crystal & case & functional & remark & result \\
\hline
dissociation of H from adsorbed SiHOC(CH3)(CHC(CH3)(O)), leaving SiOC(CH3)(CHC(CH3)(O))* with H* also adsorbed, at Rh(100) & - & harmonic transition-state theory on optB88-vdW//rev-vdW-DF2 & the same calculation in rev-vdW-DF2 missed its lab check on barriers; the path may rise further; only an estimate, as no saddle converged & log10 of the forward rate constant in s⁻¹ (200 °C) 7.7; log10 of the forward rate constant in s⁻¹ (300 °C) 8.7; log10 of the forward rate constant in s⁻¹ (400 °C) 9.5; log10 of the backward rate constant in s⁻¹ (300 °C, per site at unit coverages) 4.8 \\
reaction Hf(NH2)Cp2Cl* → HfCp2Cl* + NH2* on Hf/N-terminated HfN(100) & - & harmonic transition-state theory on RPBE//rev-vdW-DF2 & - & log10 of the forward rate constant in s⁻¹ (200 °C) 3.8; log10 of the forward rate constant in s⁻¹ (300 °C) 5.4; log10 of the forward rate constant in s⁻¹ (400 °C) 6.5; log10 of the backward rate constant in s⁻¹ (300 °C, per site at unit coverages) 8.6 \\
Ir–F bond scission of IrF* to Ir* + F* over Ir(100) & - & harmonic transition-state theory on RPBE//rev-vdW-DF2 & - & log10 of the forward rate constant in s⁻¹ (200 °C) -3.8; log10 of the forward rate constant in s⁻¹ (300 °C) -1.0; log10 of the forward rate constant in s⁻¹ (400 °C) 1.1; log10 of the backward rate constant in s⁻¹ (300 °C, per site at unit coverages) 9.9 \\
surface reaction CH3OH_ads → CH2OH_ads + H_ads on Mo(110) with 2.9 × 10¹⁴ cm⁻² of preadsorbed (CH3)3CN & slab area 1.75 × 10⁻¹⁴ cm² per cell & harmonic transition-state theory on rev-vdW-DF2 & this method missed its lab check on clean surfaces' barriers & log10 of the forward rate constant in s⁻¹ (200 °C) 5.1; log10 of the forward rate constant in s⁻¹ (300 °C) 6.3; log10 of the forward rate constant in s⁻¹ (400 °C) 7.2; log10 of the backward rate constant in s⁻¹ (300 °C, per site at unit coverages) -0.3; log10 of the reaction probability per collision from the gas (300 °C, if the layer doesn't block it) -6.5 \\